[DFT-r2SCAN] CrFeCo4Al2 [R-3m]: D(E) averaged from about 0.4 eV below to about 0.4 eV above EF = 0.608 states/eV per atom, spin polarization P close to the Fermi level = 43.53 %, highest spin magnetic moment among all atomic sites = 2.862 μ_B
[r2SCAN-L] Cu4Pd8Y [C2/m]: D(E) averaged from about 0.4 eV below to about 0.4 eV above EF = 0.801 states/eV per atom
[WC] SnMnSb2O8 [Cmmm], neutral Sb monovacancy, periodic cell with 24 atoms (remark: not the ground state): D(E) averaged from about 0.4 eV below to about 0.4 eV above EF = 0.261 states/eV per atom, spin polarization P close to the Fermi level = 72.35 %, net μ_spin per cell = 5.03 μ_B, highest spin magnetic moment among all atomic sites = 2.577 μ_B
[DFT (LDA)] Ca5Ge3H [Fmmm], Si on the Ge site (9-fold site), 1 of 12 replaced: D(E) averaged from about 0.4 eV below to about 0.4 eV above EF = 0.482 states/eV per atom
[DFT-PBEsol] Pd3Co [C2/m]: D(E) averaged from about 0.4 eV below to about 0.4 eV above EF = 1.212 states/eV per atom, spin polarization P close to the Fermi level = -42.27 %, highest spin magnetic moment among all atomic sites = 2.010 μ_B [experimental value: Pd3Co (phase not stated): ordered moment 1.92 μB (for Co, neutron diffraction)]
[DFT-HSE06] NbSe2 [P6_3/mmc], Cu on the Nb site (site 2 of 2), 1 of 12 replaced: D(E) averaged from about 0.4 eV below to about 0.4 eV above EF = 0.503 states/eV per atom
[DFT-r2SCAN] ZrMg14Ca [P4/mmm], neutral Zr antisite on the Mg site (site 1 of 5), periodic cell with 32 atoms: D(E) averaged from about 0.4 eV below to about 0.4 eV above EF = 0.582 states/eV per atom
[HSE12] hexagonal ZrO, H on the O site, 1 of 18 replaced: D(E) averaged from about 0.4 eV below to about 0.4 eV above EF = 0.143 states/eV per atom
[OFR2] Pt3RhSb8 [R-3] (remark: doubtful): D(E) averaged from about 0.4 eV below to about 0.4 eV above EF = 0.393 states/eV per atom
[DFT-HSE06] CrVTi4N6 [C2/m]: D(E) averaged from about 0.4 eV below to about 0.4 eV above EF = 0.276 states/eV per atom, spin polarization P close to the Fermi level = -6.46 %, highest spin magnetic moment among all atomic sites = 2.524 μ_B
[DFT-r2SCAN] ZnRu2V [P4/mmm], Hf on the vanadium site, 25% Hf substitution: D(E) averaged from about 0.4 eV below to about 0.4 eV above EF = 0.723 states/eV per atom
[r2SCAN+rVV10] Al9NiMo2 [P1], neutral N interstitial defect, periodic cell with 36 atoms: D(E) averaged from about 0.4 eV below to about 0.4 eV above EF = 0.363 states/eV per atom